- half-Heusler LuNiBi in F-43m: PET-OMat-S (machine-learned potential) volume per atom 21.8 Å3/atom